Calculated properties

When Cu₂BaAs₂ in I4/mmm, No. 139 (r2SCAN lattice parameters and atomic positions) is calculated with r2SCAN+SOC + Boltzmann transport with a constant mean free path (remark: the same calculation in r2SCAN missed its lab check), the ordinary Hall effect (OHE) coefficient in a weak a-axis magnetic field at 295 K (negative for electrons) is 0.982 ×10⁻¹⁰ m³/C, the normal Hall coefficient at 295 K in a weak magnetic field parallel to c (negative for n-type conduction) is 1.15 ×10⁻¹⁰ m³/C and the ordinary RH at 295 K (low-field limit, directional average, negative if electron-like) is 1.04 ×10⁻¹⁰ m³/C.
When an interstitial H2O (molecular or as 2 OH) in a-In-Ga-Zn-O with In:Ga:Zn = 4:1:1 (at a site beside a void where it rests at charge 0 as two hydroxyls, with O bonded to In at 2.25 Å, In at 2.28 Å, In at 2.46 Å, and O bonded to In at 2.30 Å, In at 2.36 Å, In at 2.43 Å, In at 2.55 Å) is calculated with r²SCAN (remark: a learned potential made the glass; not checked against measurements, and a related check on crystals missed; one site in one model), the relative energy of the two-OH form (intact molecule taken as zero) is -0.94 eV.
We ran r2SCAN-D4//ωB97X-D3(BJ) on the electron-induced heterolytic cleavage MoCl₃I → MoCl₃⁺ + I⁻ in the gas phase (remark: not checked against measurements) and found that its 0 K thermochemical limit for the reaction is 8.15 eV.
When substitutional Pt on the Te site in freestanding 2H-MoTe₂ monolayer is calculated with dielectric-dependent range-separated hybrid r2SCAN (remark: such values missed their lab check), the transition level ε(+/0) measured from the VBM is 0.17 eV, the transition level ε(+/0) measured down from the CBM is 1.74 eV, the defect level ε(+1/0) with respect to the vacuum level is -5.23 eV, the transition level ε(0/−) measured from the VBM is 1.47 eV, the transition level ε(0/−) measured down from the CBM is 0.44 eV and the defect level ε(0/-1) with respect to the vacuum level is -3.93 eV.
When the reaction Si-O + HF → Si-F + H-O of one molecule with one Si-O bond in a-SiO₂ (normal density, bond-switching model) (for one 1.64 Å Si–O bond chosen for its low-energy transition state, attacked Si coordinated by 4 O, leaving O by 2 Si, Si–O–Si angle 129°) is calculated with transition-state theory on r2SCAN+rVV10 (remark: not checked against measurements; the glass is a bond-switching model; may be several orders of magnitude too high; the highest of 2 saddles; no tunnelling or back reaction), the log10 of the rate constant in s⁻¹ from the pre-reaction complex at 25 °C is -2.0 and the log10 of the reaction rate per bond in s⁻¹ at 25 °C, in equilibrium with the gas at 1 bar is -2.0.
We ran r²SCAN on a Ga atom (bonded to 4 O; 3.53 Å from the defect) at an O vacancy (charge +2; the missing O was bonded to 2 In, 1 Ga and 1 Zn; nearest metals In at 2.3 Å, Zn at 2.5 Å, In at 3.0 Å, Ga at 3.3 Å and Ga at 3.4 Å) in amorphous InGaZnO4 (cooled at 270 K/ps) (remark: such values missed their lab check; a learned potential made the glass; includes a lasting rearrangement of the glass) and found that its NQCC C_Q for Ga-71 is 13.8 MHz and its ηQ is 0.81.
When gaseous OsOF4⁺ (doublet, cation of: tetrafluorooxoosmium) is calculated with ωB97X-D3(BJ), the zero-point energy is 0.384 eV, the lowest vibrational frequency in the harmonic approximation is 101 cm-1 and the max. harmonic vib. freq. is 1202 cm-1.
We ran r2SCAN ΔSCF on r2SCAN+rVV10 geometries on an O atom (bonded to H and C) of intact adsorbed hexafluoroacetylacetone (enol) on bare Si(100) in the p(2×2) buckled-dimer reconstruction (θ = 0.85 nm⁻²) (remark: its lab check passed, but had no case like this) and found that its O 1s XPS peak position on a binding-energy scale zeroed at the adsorbate-free surface's vacuum level and calibrated with one measured line is 537.91 eV.
We ran optB88-vdW//rev-vdW-DF2 on the reaction CCHCHCHCC* + O* → CCHCCHCC* + OH* on the Ru(101̄5) surface (remark: not checked against measurements) and found that its reaction energy for separately adsorbed reactants and products is 1.02 eV.
When an O vacancy with added 2 H near the interface of amorphous Al2O3 on amorphous InGa3Zn2O8 (4.9 Å into the amorphous InGa3Zn2O8 from interface 1) is calculated with TASK (remark: one site in one model; the glass itself may hold the carrier; the passivant doesn't stay bonded at the defect; a nearby site is lower; a lower state of another sort isn't counted; includes a wider rearrangement of the stack; an unsure charge correction; the same calculation in HSE06 missed its lab check), the thermodynamic charge-state transition energy (+4/+3) measured from the valence band top of amorphous InGa₃Zn₂O₈ is 2.11 eV.
When a Ga atom (bonded to 5 O; 2.44 Å from the defect) at interstitial H (charge -1; as a hydroxyl; nearest metals Ga at 2.4 Å, In at 2.6 Å, Zn at 2.7 Å, In at 2.7 Å and In at 2.9 Å) in amorphous indium gallium zinc oxide with an atomic ratio of In:Ga:Zn = 3:1:2 is calculated with r²SCAN (remark: such values missed their lab check; a learned potential made the glass; metals trap two of the electrons, and in HSE06 such forms are almost never as stable as charge +1; includes a lasting rearrangement of the glass), the NQCC C_Q for Ga-71 is -31.7 MHz and the ηQ is 0.59.
When the Mo_Si defect in 4H-silicon carbide in P6₃mc, No. 186 (substitutional site 2a, coordination number 4 with C ligands, mean bond length at the site 1.88 Å) is calculated with HSE06 (remark: less sure for a partly filled d or f shell; a charge may not be stable; the host's gap may be too narrow), the transition level ε(0/−) measured from the VBM is 3.05 eV and the transition level ε(0/−) measured down from the CBM is 0.09 eV.
We ran r2SCAN+rVV10 on polar α-In₂Se₃-type monolayer In₂S₃ covered with a monolayer of SnSe₂ (SnSe₂ (1×1) on the four-coordinate face of the polar monolayer (1×1), the latter strained to match and polarized toward the interface) (remark: not checked against measurements) and found that its VB offset (positive when the SnSe₂ edge lies above the polar layer's) is -0.641 eV, its SnSe₂ VB edge position relative to E_vac below the polar layer is -7.979 eV and its SnSe₂ CB edge vs. vacuum below the polar layer is -6.859 eV.
When an O atom (neighbours Zn at 2.00 Å (which has 4 O), In at 2.10 Å (5 O), In at 2.16 Å (6 O), In at 2.53 Å (6 O)) in amorphous indium gallium zinc oxide with an atomic ratio of In:Ga:Zn = 3:1:1 (quenched sample no. 4, free of defects) is calculated with r2SCAN ΔSCF (remark: not checked against measurements; a learned potential made the glass), the core-electron binding energy shift ΔCEBE of O 1s from the O mean in the defect-free film is -0.20 eV.
We ran CCSD(T)//ωB97X-D3(BJ) on the reaction WClBr₂(g) + e⁻ → WBr₂⁺(g) + Cl(g) + 2e⁻ (remark: not checked against measurements) and found that its 0 K thermochemical limit for the reaction is 12.19 eV.
We ran r²SCAN on the V_Si defect in cobalt disilicide (CoSi₂) in Fm3̄m, No. 225 (remark: this method missed its lab check on diffusion in compounds) and found that its Em is 1.92 eV and its sum of defect formation energy and migration barrier, stoichiometric crystal at 300 °C is 4.33 eV.
When an unsupported (100) nanosheet comprising 6 cationic layers of antipolar Pbca-HfO₂ (indexed with a = 10.0 Å, b = 5.2 Å, c = 5.0 Å, 2 × (O → NH) per 26 Å² on each surface) is calculated with r2SCAN+rVV10 (remark: not checked against measurements; sensitive to the arrangement of H; the k-mesh can miss a band edge), the electron affinity (EA) based on the bulk conduction band edge, averaged over the top and bottom surfaces is 1.42 eV.
We ran PBEsol on Cl on O's site in a stack of amorphous HfO2 between TiN(001) electrodes with 5.2 more O per nm² (2.3 Å from the electrode's outer plane at interface 1, at a site bonded to 1 Hf + 1 Ti, 8.6×10¹³ per cm²) (remark: one site in one model) and found that its Bader electrons gained by the electrode from the defect is 0.33 and its Q_Bader(Cl) is -0.66 e.
We ran scalar-relativistic MP2 on an isolated neutral Mg–Bi atom pair (lowest-lying state found, classical elastic scattering, repulsive part of the interaction, vs. relative kinetic energy) (remark: not checked against measurements) and found that its momentum transfer cross-section σmt at a collision energy of 100 eV is 4.16 Å², its momentum transfer cross-section σmt at a collision energy of 300 eV is 2.53 Å², its momentum transfer cross-section σmt at a collision energy of 1000 eV is 1.30 Å² and its momentum transfer cross-section σmt at a collision energy of 3000 eV is 0.645 Å².
We ran transition-state theory with Eckart tunneling on r2SCAN-D4//ωB97X-D3(BJ) on the gas-phase oxidative addition NbCp(CO)3 + SiH4 → NbH(SiH3)Cp(CO)3 (remark: the same calculation in ωB97M-V missed its lab check on rates; in ωB97M-V at 300 °C it's limited by collisions, so only an upper bound; overstated, as the saddle lies below the reactants; may be far slower at low pressure) and found that its log10 k_HPL at 100 °C (k in cm³/molecule/s) is -9.4, its log10 k_HPL at 200 °C (k in cm³/molecule/s) is -9.3, its log10 k_HPL at 300 °C (k in cm³/molecule/s) is -9.3 and its log10 k_HPL at 400 °C (k in cm³/molecule/s) is -9.3.
We ran rev-vdW-DF2 on 4-layer MoS₂ with AbA BcB CaC AbA stacking (stacking written from the bottom layer up, anion sites capitalized, field-effect doping with two symmetric gates, 300 K electronic temperature, no relaxation upon doping) (remark: not checked against measurements) and found that its fraction of the doped electrons in layer 3 from the bottom at n = 1×10¹³ cm⁻² is 0.23, its fraction of the doped electrons in layer 4 from the bottom at n = 1×10¹³ cm⁻² is 0.07, its fraction of the doped electrons in layer 1 from the bottom at n = 3×10¹³ cm⁻² is 0.34, its fraction of the doped electrons in layer 2 from the bottom at n = 3×10¹³ cm⁻² is 0.29, its fraction of the doped electrons in layer 3 from the bottom at n = 3×10¹³ cm⁻² is 0.23 and its fraction of the doped electrons in layer 4 from the bottom at n = 3×10¹³ cm⁻² is 0.15.
We ran r2SCAN with semicore states on an O atom (bonded to 2 In and 1 Ga at 1.82 to 2.23 Å) in amorphous indium gallium zinc oxide with an atomic ratio of In:Ga:Zn = 2:2:1 (quenched sample no. 2, free of defects) (remark: such values missed their lab check; a learned potential made the glass) and found that its ¹⁷O QCC (C_Q) is 4.87 MHz.
When an O atom (bonded to 1 In, 1 Ga and 2 Zn; to 1 In, 1 Ga and 1 Zn without the defect; 3.52 Å from the defect) at interstitial H (charge +1; as a hydroxyl; nearest metals Ga at 2.3 Å, Ga at 2.5 Å, Zn at 2.7 Å, Ga at 3.3 Å and In at 3.3 Å) in amorphous In-Ga-Zn oxide (In:Ga:Zn = 2:1:2) is calculated with r²SCAN (remark: not checked against measurements; a learned potential made the glass; includes a lasting rearrangement of the glass; without the cell's charged background, about 0.2 eV higher per unit of positive charge; with the core hole its sign may differ), the ΔEB(O 1s, initial state) with respect to the pristine-film O average is 0.36 eV and the O 1s binding energy shift without final-state effects, relative to the same atom in the absence of the defect is 0.56 eV.
We ran DLPNO-CCSD(T)/CBS//B3LYP-D4 plus ωB97M-V/SMD solvation on the aqueous cleavage of the Si-Si bond of Si(SiH3)(OH)2-SiH3 (a cluster model of silicon) by HO2⁻ (keeping its O-O bond) (3 further explicit waters, etchant at 1 mol/L, an alternative to the lowest path found, associative path) (remark: this method missed its lab check) and found that its ΔG‡ at 25 °C (maximum rise in G from the reactants or any prior minimum) is 35.8 kJ mol⁻¹.